Formula  Case  Theory  ε$_{HOMO}$ of the starting slab relative to the vacuum level [eV]  E$_{LUMO}$ of the slab vs. vacuum (before the step) [eV]  Outward dipole moment of the cell at the transition state relative to the unreacted surface [e Å]
OH-terminated α-cristobalite SiO$_2$(101) with 4.9 OH nm⁻² as single silanols  reaction O-InMe2* + tBuOH → O-InMe(OtBu)* + CH4 (co-reactant's ligand exchange; following O-H* + InMe3 → O-InMe2* + CH4; the grafted In is bonded to one O and one OH of the surface), calculated in a cell of 1.63 square nanometers  r2SCAN+rVV10  -6.59  -1.40  0.40